Formula	Space group	Theory	Remark	Largest site-resolved magnetic moment [Bohr magnetons]	Magnetization [T]	min(E_non-FM) − EFM [meV per magnetic atom]
Li₄NiSb₂O₈	#14	r²SCAN+U	the magnetic order is undecided	1.67	0.12	0.0